Simulation summary

compound; space group; case; functional; remark; result
decomposition of adsorbed CHCHCCO to adsorbed CHCHC and adsorbed CO on the Ir(100) surface; -; -; rev-vdW-DF2; -; "C–C distance at the transition state (breaking bond) 1.94 Å; transition-state imaginary-mode wavenumber with immobile slab atoms, sign dropped 504 cm⁻¹; Bader charge on the adsorbate in the transition state (net) -0.64 e; zero-point vibrational energy correction to the forward reaction barrier -0.05 eV"
Ti2CN; I41/amd; B trapped at a vacancy of Ti, B next to 1 N and 2 C; DFT-r2SCAN; not checked against measurements; "vacancy trapping energy of interstitial boron neglecting zero-point energy (positive when trapping is favorable) 4.31 eV; E_bind(B_i–vacancy) incl. ZPE (attraction positive) 4.33 eV"
zinc-blende BN; -; chromium substitutional on boron (CrB), charge -2, spin 5/2, about Td symmetry, nucleus: N with 4 B at 1.55 to 1.59 Å, 3.0 Å from the atom with the most spin, mean of 12 alike; DD-PBE0 on HSE06 geometries; -; "¹⁴N Fermi contact hyperfine constant 1.69 MHz; ¹⁴N anisotropic hyperfine constant b (A∥ = a + 2b) 0.22 MHz; ¹⁴N nuclear quadrupole coupling constant -0.18 MHz; net unpaired spin inside the atomic Voronoi polyhedron 0.015 electrons"
alpha-Al2O3; R-3c; Ge on Al's site next to La on Al's site, charge 0, spin 1/2, about C1 symmetry, nucleus: O with 3 Al at 1.84 to 1.98 Å, 1 Ge at 2.15 Å and 1 La at 2.82 Å, 2.15 Å from the atom with the most spin; DFT-HSE06; this charge is never the stable one; spin-up minus spin-down p occupation in the atom's PAW sphere 0.105 electrons
otherwise hydrogen-covered AlN(0001) surface; -; "reaction OH* + H* → O* + H2(g) (elimination from an adsorbed fragment; the group's H leaves with the other site's H, and its O atom bonds to that site) at two neighbouring top atoms (Al-OH and Al-H), H coverage of 3/4 monolayer, surface supercell of 1.00 nm²"; ωB97M-V//r2SCAN+rVV10; "not checked against measurements; the initial surface has a lower form; the surface rearranged as it relaxed"; "overall reaction energy, products separated 0.22 eV; ΔE_rxn (adsorbed products, before desorption) 0.04 eV"
cubic HfC; Fm-3m; vacancy-mediated cadmium diffusion, substitutional on the C site, paired with V_C; RPBE on r2SCAN geometries; the same calculation in r2SCAN missed its lab check; diffusion activation energy at constant vacancy concentration 3.42 eV
perovskite BaZrO3 with 2 interstitial H and 1 Ba vacancy in 8 formula units; -; lowest arrangement found, stress-free, space group Pmm2, pseudocubic axes a ≤ b ≤ c; DFT-PBEsol; the same calculation in PBEsol on the r2SCAN+rVV10 structure missed its lab check; "ε_∞ along a 4.80; optical dielectric constant along the b axis 4.82; ε_∞ (E ∥ c) 4.59"
zinc-blende GaP; F-43m; Ga on P's site, net spin 3 μB at charge +1 and 2 μB at charge 0; DFT-HSE06; "the spin is unsure; such barriers missed their lab check, and real ones can be far lower"; "Marcus barrier for electron capture in charge state +1 1.87 eV; classical hole capture barrier at charge 0 from the configuration coordinate diagram 0.03 eV; ΔE_b for h⁺ capture (Marcus), initial charge state 0 0.02 eV"